Simulation summary

When a (11-24) grain boundary in Ru with S in hole 2 is calculated with r2SCAN (VASP, on a learned potential's structure, coarse mesh), the segregation energy per defect is -1.92 eV and the boundary energy is 1.04 J/m².
We ran HSE06 + SOC on an amorphous Ti0.50Si0.50 contact on Si (sample 17) with B at void site 1 of the film, next to 1 Ti and 6 Si atoms and found that its segregation energy from the bulk is -0.3 eV and its shift of the electron barrier is 0.204 eV.
When oxygen on Pd(111) at +4% strain is calculated with r2SCAN (VASP, four layers), the O adsorption energy at 1/4 ML is -1.73 eV and the upright O vibration at 1/4 ML is 415 cm⁻¹.
We ran LDA (SIESTA, on a learned potential's structure, single-ζ) on a (11-24) grain boundary in Ru with C in hole 3, in a 2-fold cell and found that its specific resistance is 0.621 fΩ m².
We ran HSE06 (VASP, on a learned potential's structure, coarse mesh) on a Σ19(331) boundary in iridium with phosphorus occupying interstitial position 1 and found that its segregation energy per defect is -2.53 eV and its boundary energy is -0.9 J/m².
When O hop via Si(0)-Si(1+)-O (Si(001)/SiO2 interface, model A, entry no. 16, r(Si-Si) = 2.34 Å, θ(Si-O-Si) = 139°) is calculated with HSE06 (CP2K, on a learned potential's structure, mesh: 2), the formation energy relative to the atom in crystalline Si is -0.33 eV.
When Se_Ge at the a-Ti0.50(Si,Ge)0.50/Si0.5Ge0.5 contact (plane 4, site 7, 1 Ge + 3 Si neighbours, wide sample 3) is calculated with r2SCAN meta-GGA, the volume added by the dopant is 14.2 Å³, the energy left once the dopant is taken out is 0.00087 eV and the volume change left once the dopant is taken out, in size is 0.083 Å³.
We ran r2SCAN meta-GGA on substitutional Sb on Si site 1 (1 Ti and 3 Si neighbors) in the film of the amorphous Ti0.50Si0.50/Si contact (sample 10) and found that its volume added by the dopant is 4.31 Å³, its energy left once the dopant is taken out is 0.00072 eV and its volume change left once the dopant is taken out, in size is 0.014 Å³.
We ran RPA (GPAW, free layers: 2, k points: 12, layers: 4, spin orbit: False) on oxygen chemisorbed on a one-atom-thick rhenium overlayer on cobalt on the (0001) face of ruthenium and found that its O adsorption energy from 1/2 to 1 ML is -3.33 eV.
When S for Si in plane 2 (site 1, with 4 Si as neighbours) at a contact of amorphous Ti0.50Si0.50 on Si, sample 19 is calculated with a tunnelling model on HSE06 + SOC, the log10 of the contact resistivity in Ω cm² is -9.31.
When Sb hopping along Si⁰-Si²⁺-O at a thick Si(001)/SiO2 interface, model C (entry 18: Si-Si 2.33 Å, Si-O-Si 140°) is calculated with HSE06 hybrid DFT (remark: the structure didn't stay intact), the formation energy relative to the atom in crystalline Si is 2.46 eV.
We ran ωB97M-V (Psi4, basis: jun-cc-pV(Q+d)Z) on the insertion of Si(OH)2 into H3Si-SiH3 and found that its reaction energy is -90.26 kJ/mol.